magnesium oxide, nearest-neighbor Al(Mg)–Na(Mg) pair, lowest-energy configuration for each charge state | HSE06 hybrid DFT (remark: not checked against measurements) | formation energy relative to the unstrained crystal at -1.5% hydrostatic volume strain, defect charge 0: 9 meV | formation energy relative to the unstrained crystal at +1.5% hydrostatic volume strain, defect charge 0: -10 meV | ΔEf at -2% biaxial strain in the (001) plane, lowest-energy defect orientation, q = 0: -1 meV | ΔEf at +2% biaxial strain in the (001) plane, lowest-energy defect orientation, q = 0: -30 meV | ΔE_form (-1% strain, uniaxial stress ∥ [110], q = 0, most stable orientation): -10 meV | ΔE_form (+1% strain, uniaxial stress ∥ [110], q = 0, most stable orientation): -15 meV
cubic zinc sulfide, point defect Au(Zn), lowest-energy configuration for each charge state | HSE06 hybrid DFT (remark: the spin is unsure; not checked against measurements) | change in charged-state formation energy at EF = VBM, q = +1, hydrostatic ΔV/V = -1.5%: 53 meV | change in charged-state formation energy at EF = VBM, q = +1, hydrostatic ΔV/V = +1.5%: -52 meV | change in defect formation energy at -2% biaxial strain in the (001) plane, most favorable orientation, charge state +1, Fermi level at the VBM: 25 meV | change in defect formation energy at +2% biaxial strain in the (001) plane, most favorable orientation, charge state +1, Fermi level at the VBM: -31 meV | strain-induced shift in formation energy for the lowest-energy defect orientation, uniaxial stress along [110], -1% strain, q = +1, EF = E_VBM: 44 meV | strain-induced shift in formation energy for the lowest-energy defect orientation, uniaxial stress along [110], +1% strain, q = +1, EF = E_VBM: -34 meV